DFT results

Within hybrid DFT (HSE06), ordered Sr₀.₅Ca₀.₅N [C2/m] is found to have a calculated smallest direct band-gap energy Eg,dir of 1.36 eV and a calculated Eg^SOC of 1.23 eV.
Within HSE06+D3, SeSi [Pnma] is found to have a calculated smallest direct band-gap energy Eg,dir of 0.75 eV, a calculated Eg^SOC of 0.71 eV, a crystallographic density Dx of 4.15 g/cm³ and an energy above the lowest-energy combination of other phases of 314 meV atom⁻¹.
Mg₆SSe₅ [C2/m] was studied in hybrid DFT (HSE06), where its calculated smallest direct band-gap energy Eg,dir equals 2.88 eV, its crystallographic density Dx equals 3.98 g/cm³ and its energy above the lowest-energy combination of other phases equals 20 meV atom⁻¹.
Within hybrid DFT (HSE06), NaPaO3 [Pnma] is found to have a calculated smallest direct band-gap energy Eg,dir of 5.10 eV.
Cu₆S₈Se₄Sn₃Zn₃ [Cm] was studied in hybrid DFT (HSE06), where its calculated smallest direct band-gap energy Eg,dir equals 0.93 eV and its calculated Eg^SOC equals 0.92 eV.
Ga4PbSb2Te [I-42m] was studied in HSE06+D3, where its calculated smallest direct band-gap energy Eg,dir equals 0.46 eV, its calculated Eg^SOC equals 0.15 eV, its crystallographic density Dx equals 6.21 g/cm³ and its energy above the lowest-energy combination of other phases equals 107 meV atom⁻¹.
MgSO3 [R-3] was studied in hybrid DFT (HSE06), where its calculated smallest direct band-gap energy Eg,dir equals 6.47 eV.
Ag₂O₃Ti [C2/c] was studied in hybrid DFT (HSE06), where its calculated smallest direct band-gap energy Eg,dir equals 2.74 eV, its calculated Eg^SOC equals 2.66 eV, its crystallographic density Dx equals 6.33 g/cm³ and its energy above the lowest-energy combination of other phases equals 22 meV atom⁻¹.
Within hybrid DFT (HSE06), Ge is found to have a calculated smallest direct band-gap energy Eg,dir of 0.87 eV and a calculated Eg^SOC of 0.70 eV.
Ba₂O₃Sr [Immm] was studied in r²SCAN0, where its calculated smallest direct band-gap energy Eg,dir equals 4.49 eV, its crystallographic density Dx equals 5.78 g/cm³ and its energy above the lowest-energy combination of other phases equals 22 meV atom⁻¹.
K₃NO₄ [Pnma] was studied in hybrid DFT (HSE06), where its calculated smallest direct band-gap energy Eg,dir equals 5.41 eV, its crystallographic density Dx equals 2.60 g/cm³ and its energy above the lowest-energy combination of other phases equals -57 meV atom⁻¹.
B₃H₈Na [Pmmn] was studied in hybrid DFT (HSE06), where its calculated smallest direct band-gap energy Eg,dir equals 6.22 eV.